{"formula": "SrLi2O2", "sg": "P-3m1", "xc": "MACE-MPA-0 (machine-learned potential)", "Voigt–Reuss–Hill shear modulus [GPa]": 44.86, "VRH Young's modulus [GPa]": 111.7, "C11 [GPa]": 118.1, "C12 [GPa]": 36.65, "C13 [GPa]": 47.93, "C33 [GPa]": 170.1}
{"formula": "AlGa2Sc4BN8", "sg": "P1", "xc": "PET-MAD-S 1.6 (machine-learned potential)", "Voigt–Reuss–Hill shear modulus [GPa]": 90.49, "VRH Young's modulus [GPa]": 217.3, "highest zone-center phonon frequency of the computed cell [1/cm]": 985.7, "Poisson's ratio νH in the Hill approximation": 0.201, "longitudinal wave speed cL in a polycrystal [km/s]": 7.324, "speed of sound (shear waves, polycrystal) [km/s]": 4.482}
{"formula": "HgZnCd2Se2Te2", "sg": "Cm", "xc": "Stillinger-Weber (force field)", "Voigt–Reuss–Hill shear modulus [GPa]": 20.67, "VRH Young's modulus [GPa]": 54.40, "highest zone-center phonon frequency of the computed cell [1/cm]": 290.4, "enthalpy of mixing ΔH_mix from the R3m end members CdZnSeTe and CdHgSeTe [meV/atom]": -0.532, "Poisson's ratio νH in the Hill approximation": 0.316, "longitudinal wave speed cL in a polycrystal [km/s]": 3.467}
{"formula": "Ta2NbAg6", "sg": "R-3m", "xc": "PET-OMat-S (machine-learned potential)", "Voigt–Reuss–Hill shear modulus [GPa]": 51.22, "VRH Young's modulus [GPa]": 136.4, "highest zone-center phonon frequency of the computed cell [1/cm]": 193.0, "enthalpy of mixing ΔH_mix from the P6/mmm end members NbAg2 and TaAg2 [meV/atom]": -1.869, "Poisson's ratio νH in the Hill approximation": 0.331, "longitudinal wave speed cL in a polycrystal [km/s]": 4.175}
{"formula": "Rh2Mg2Si", "sg": "P4/mbm", "xc": "MACE-MPA-0 (machine-learned potential)", "Voigt–Reuss–Hill shear modulus [GPa]": 38.27, "VRH Young's modulus [GPa]": 102.9, "C11 [GPa]": 166.0, "C12 [GPa]": 131.5, "C13 [GPa]": 67.67, "C33 [GPa]": 148.2}
{"formula": "V2CrPd", "sg": "Ama2", "xc": "SevenNet-l3i5 (machine-learned potential)", "Voigt–Reuss–Hill shear modulus [GPa]": 39.15, "VRH Young's modulus [GPa]": 110.3, "highest zone-center phonon frequency of the computed cell [1/cm]": 275.4, "enthalpy of mixing ΔH_mix from the Pm-3n end members Cr3Pd and V3Pd [meV/atom]": -54.99, "Poisson's ratio νH in the Hill approximation": 0.409, "longitudinal wave speed cL in a polycrystal [km/s]": 5.641}
{"formula": "Cu2V", "sg": "Cmcm", "xc": "PET-OMat-S (machine-learned potential)", "Voigt–Reuss–Hill shear modulus [GPa]": 45.40, "VRH Young's modulus [GPa]": 122.5, "highest zone-center phonon frequency of the computed cell [1/cm]": 254.5, "Poisson's ratio νH in the Hill approximation": 0.349, "longitudinal wave speed cL in a polycrystal [km/s]": 4.971, "speed of sound (shear waves, polycrystal) [km/s]": 2.392}
{"formula": "BiYO2I2", "sg": "P4mm", "xc": "MACE-MPA-0+D3(BJ) (machine-learned potential)", "Voigt–Reuss–Hill shear modulus [GPa]": 24.16, "VRH Young's modulus [GPa]": 59.45, "C11 [GPa]": 113.3, "C12 [GPa]": 34.02, "C13 [GPa]": 13.91, "C33 [GPa]": 36.97}
{"formula": "SnPtS2Se2", "sg": "C2/m", "xc": "PET-OMat-S+D3(BJ) (machine-learned potential)", "remark": "doubtful: it relaxed to a cell whose proportions differ from the given one's by over 8%", "Voigt–Reuss–Hill shear modulus [GPa]": 27.94, "VRH Young's modulus [GPa]": 70.36, "Poisson's ratio νH in the Hill approximation": 0.259}
{"formula": "BiSb3Te6", "sg": "Pm", "xc": "PET-OMat-S+D3(BJ) (machine-learned potential)", "Voigt–Reuss–Hill shear modulus [GPa]": 15.97, "VRH Young's modulus [GPa]": 40.67, "Poisson's ratio νH in the Hill approximation": 0.274, "measured": "Bi0.5Sb1.5Te3 (alloy, R-3m): shear modulus 21.1 GPa (initial sample before powdering, 4 mass% excess Te, ultrasonic), Young's modulus 45 GPa (polycrystal, ball milled, spark plasma sintered, grain size about 63 um, PEM), Poisson's ratio 0.36 (polycrystal, zone melted, normal to growth direction)"}
{"formula": "Ni4Fe5Mn", "sg": "Pmmm", "xc": "SevenNet-0 (machine-learned potential)", "Voigt–Reuss–Hill shear modulus [GPa]": 65.07, "VRH Young's modulus [GPa]": 173.4, "Poisson's ratio νH in the Hill approximation": 0.332, "longitudinal wave speed cL in a polycrystal [km/s]": 5.470, "speed of sound (shear waves, polycrystal) [km/s]": 2.740, "θD^el [K]": 412.7}
{"formula": "Zn2HgSSe2", "sg": "I-4m2", "xc": "SevenNet-l3i5 (machine-learned potential)", "Voigt–Reuss–Hill shear modulus [GPa]": 17.96, "VRH Young's modulus [GPa]": 48.51, "C11 [GPa]": 82.32, "C12 [GPa]": 31.40, "C13 [GPa]": 46.70, "C33 [GPa]": 72.16}
{"formula": "NiZn3Mg4O8", "sg": "P3m1", "xc": "rigid-ion Morse (force field)", "Voigt–Reuss–Hill shear modulus [GPa]": 33.25, "VRH Young's modulus [GPa]": 92.07, "C11 [GPa]": 189.6, "C12 [GPa]": 127.0, "C13 [GPa]": 111.5, "C33 [GPa]": 141.5}
{"formula": "In6As5Sb", "sg": "P-4m2", "xc": "PBEsol", "Voigt–Reuss–Hill shear modulus [GPa]": 24.78, "VRH Young's modulus [GPa]": 64.33, "C11 [GPa]": 90.86, "C12 [GPa]": 26.76, "C13 [GPa]": 42.15}
{"formula": "Rh8Ta", "sg": "I4/mmm", "xc": "PET-OMat-S (machine-learned potential)", "Voigt–Reuss–Hill shear modulus [GPa]": 126.6, "VRH Young's modulus [GPa]": 323.2, "C11 [GPa]": 439.8, "C12 [GPa]": 98.91, "C13 [GPa]": 185.3, "C33 [GPa]": 351.2}
{"formula": "Al3Ga2InP6", "sg": "C2", "xc": "PET-OMAD-S (machine-learned potential)", "Voigt–Reuss–Hill shear modulus [GPa]": 39.61, "VRH Young's modulus [GPa]": 101.7, "Poisson's ratio νH in the Hill approximation": 0.283, "calculated Vickers hardness (empirical relation) [GPa]": 5.981, "longitudinal wave speed cL in a polycrystal [km/s]": 6.187, "speed of sound (shear waves, polycrystal) [km/s]": 3.402}
{"formula": "AlAu8Pd2", "sg": "C2/m", "xc": "EAM (force field)", "Voigt–Reuss–Hill shear modulus [GPa]": 31.18, "VRH Young's modulus [GPa]": 87.74, "Poisson's ratio νH in the Hill approximation": 0.407, "longitudinal wave speed cL in a polycrystal [km/s]": 3.465, "speed of sound (shear waves, polycrystal) [km/s]": 1.372, "θD^el [K]": 181.7}
{"formula": "Ba3SrSn2Te6", "sg": "P1", "xc": "PET-MAD-S 1.6 (machine-learned potential)", "Voigt–Reuss–Hill shear modulus [GPa]": 15.89, "VRH Young's modulus [GPa]": 38.61, "highest zone-center phonon frequency of the computed cell [1/cm]": 124.7, "Poisson's ratio νH in the Hill approximation": 0.215, "longitudinal wave speed cL in a polycrystal [km/s]": 2.892, "speed of sound (shear waves, polycrystal) [km/s]": 1.743}
{"formula": "PdPt3", "sg": "P63/mmc", "xc": "EAM (force field)", "Voigt–Reuss–Hill shear modulus [GPa]": 61.18, "VRH Young's modulus [GPa]": 170.6, "C11 [GPa]": 389.5, "C12 [GPa]": 247.7, "C13 [GPa]": 199.7, "C33 [GPa]": 356.5}
{"formula": "Y5Ge6", "sg": "Cmmm", "xc": "MACE-MPA-0 (machine-learned potential)", "remark": "doubtful: the cell is unstable against strain in DFT", "Voigt–Reuss–Hill shear modulus [GPa]": 23.10, "VRH Young's modulus [GPa]": 63.00, "Poisson's ratio νH in the Hill approximation": 0.364}
{"formula": "La2HFCl4", "sg": "C2/m", "xc": "rVV10", "Voigt–Reuss–Hill shear modulus [GPa]": 17.00, "VRH Young's modulus [GPa]": 43.22, "highest zone-center phonon frequency of the computed cell [1/cm]": 1101, "enthalpy of mixing ΔH_mix from the P63/mmc end members LaHCl2 and LaFCl2 [meV/atom]": 2.631, "Poisson's ratio νH in the Hill approximation": 0.271}
{"formula": "Al4Ni2Ru3Nb", "sg": "Amm2", "xc": "SevenNet-0 (machine-learned potential)", "Voigt–Reuss–Hill shear modulus [GPa]": 52.88, "VRH Young's modulus [GPa]": 145.7, "Poisson's ratio νH in the Hill approximation": 0.377, "longitudinal wave speed cL in a polycrystal [km/s]": 5.943, "speed of sound (shear waves, polycrystal) [km/s]": 2.640, "θD^el [K]": 371.6}
{"formula": "AlMg5Ca6", "sg": "Immm", "xc": "PET-MAD-S 1.6 (machine-learned potential)", "Voigt–Reuss–Hill shear modulus [GPa]": 15.79, "VRH Young's modulus [GPa]": 39.66, "Poisson's ratio νH in the Hill approximation": 0.256, "longitudinal wave speed cL in a polycrystal [km/s]": 5.221, "speed of sound (shear waves, polycrystal) [km/s]": 2.991, "θD^el [K]": 316.7}
{"formula": "Pd2RbCs3H4", "sg": "Amm2", "xc": "HSE06", "Voigt–Reuss–Hill shear modulus [GPa]": 5.24, "VRH Young's modulus [GPa]": 13.86, "enthalpy of mixing ΔH_mix from the I4/mmm end members Cs2PdH2 and Rb2PdH2 [meV/atom]": 4.406, "Poisson's ratio νH in the Hill approximation": 0.322, "longitudinal wave speed cL in a polycrystal [km/s]": 2.153, "speed of sound (shear waves, polycrystal) [km/s]": 1.103}
{"formula": "In2PtRhBa", "sg": "P4/nmm", "xc": "PET-OMat-S (machine-learned potential)", "Voigt–Reuss–Hill shear modulus [GPa]": 18.46, "VRH Young's modulus [GPa]": 50.86, "C11 [GPa]": 101.6, "C12 [GPa]": 50.55, "C13 [GPa]": 55.91, "C33 [GPa]": 96.32}
{"formula": "BaAgSi", "sg": "P63/mmc", "xc": "PET-OMAD-S (machine-learned potential)", "Voigt–Reuss–Hill shear modulus [GPa]": 19.13, "VRH Young's modulus [GPa]": 50.69, "C11 [GPa]": 81.58, "C12 [GPa]": 48.43, "C13 [GPa]": 29.61, "C33 [GPa]": 64.63}
{"formula": "Ni2Pt2Pd2Fe3", "sg": "Cm", "xc": "SevenNet-0 (machine-learned potential)", "remark": "doubtful: it relaxed to a cell whose proportions differ from the given one's by over 8%", "Voigt–Reuss–Hill shear modulus [GPa]": 33.78, "VRH Young's modulus [GPa]": 95.18, "highest zone-center phonon frequency of the computed cell [1/cm]": 211.4, "enthalpy of mixing ΔH_mix from the C2/m end members Fe3Pt4Ni2 and Fe3Pd4Ni2 [meV/atom]": -14.89, "Poisson's ratio νH in the Hill approximation": 0.409, "longitudinal wave speed cL in a polycrystal [km/s]": 4.205}
{"formula": "OsRu3Te4Se4", "sg": "C2/m", "xc": "PET-MAD-S 1.6 (machine-learned potential)", "Voigt–Reuss–Hill shear modulus [GPa]": 74.67, "VRH Young's modulus [GPa]": 183.1, "highest zone-center phonon frequency of the computed cell [1/cm]": 254.3, "enthalpy of mixing ΔH_mix from the P2/m end members OsTeSe and RuTeSe [meV/atom]": -0.165, "Poisson's ratio νH in the Hill approximation": 0.226, "longitudinal wave speed cL in a polycrystal [km/s]": 4.933}
{"formula": "WNi2Fe", "sg": "P4/mmm", "xc": "PET-OMat-S (machine-learned potential)", "Voigt–Reuss–Hill shear modulus [GPa]": 115.3, "VRH Young's modulus [GPa]": 297.0, "C11 [GPa]": 331.7, "C12 [GPa]": 187.6, "C13 [GPa]": 176.0, "C33 [GPa]": 354.4}
{"formula": "SrIn2P2", "sg": "C2/m", "xc": "r2SCAN", "Voigt–Reuss–Hill shear modulus [GPa]": 37.31, "VRH Young's modulus [GPa]": 91.83, "Poisson's ratio νH in the Hill approximation": 0.230, "longitudinal wave speed cL in a polycrystal [km/s]": 4.731, "speed of sound (shear waves, polycrystal) [km/s]": 2.800, "θD^el [K]": 309.9}
{"formula": "Sn2ZnGd", "sg": "P4/nmm", "xc": "MACE-MPA-0 (machine-learned potential)", "Voigt–Reuss–Hill shear modulus [GPa]": 35.45, "VRH Young's modulus [GPa]": 90.16, "C11 [GPa]": 109.5, "C12 [GPa]": 43.53, "C13 [GPa]": 46.38, "C33 [GPa]": 100.7}
{"formula": "Cu2MgSiTe2S2", "sg": "Pmn21", "xc": "MACE-MPA-0 (machine-learned potential)", "Voigt–Reuss–Hill shear modulus [GPa]": 19.37, "VRH Young's modulus [GPa]": 51.84, "highest zone-center phonon frequency of the computed cell [1/cm]": 400.1, "enthalpy of mixing ΔH_mix from the Pmn21 end members MgCu2SiS4 and MgCu2SiTe4 [meV/atom]": 40.58, "Poisson's ratio νH in the Hill approximation": 0.339, "longitudinal wave speed cL in a polycrystal [km/s]": 4.248}